Simulation summary

Formula; Case; Functional; Remark; Binding energy E_b of the tantalum 4f7/2 level with respect to the Fermi energy after calibration to one experimental line [eV]
bare cubic TaN(100), distorted; "surface Ta atom (bonded to 5 N, and to N of the adsorbate; 0.5 Å below the adsorbate-free surface's top heavy atom) beside reacted SiMe3(NHSiMe3) (split into C3H10NSi (on Ta) and C3H9Si (on Ta)), coverage 0.65 per nm²"; PBEsol ΔSCF on r²SCAN+rVV10 geometries; "its lab check passed, but had no case like this; the thin slab distorts; the surface is metastable, as it has a lower form; the slab is probably too thin, so it may be 0.4 eV off; its calibration, in a metal, may not carry over; other products may be lower"; 23.88